crystal; symmetry; system; theory; remark; residual resistivity [μΩ cm]
Ru50Zr50 in the amorphous state; -; rapidly cooled from the melt, vibrations excluded; LDA + Kubo-Greenwood on PBEsol geometries; "the same calculation in r2SCAN missed its lab check on glasses; a learned potential made the glass"; 154
TiSi; Pnma, No. 62; anti-site disordering, LRO parameter S = 0.50 (S = 1 ordered, S = 0 random), ferromagnetic starting moments, static lattice, direction-averaged, two-current model with spin channels in parallel; LDA + Kubo-Greenwood on PBEsol geometries; "not checked against measurements; spin mixing could raise it; the lattice partly rebuilt itself on relaxing; a cell changed shape, which a film might not allow; relaxed without spin"; 186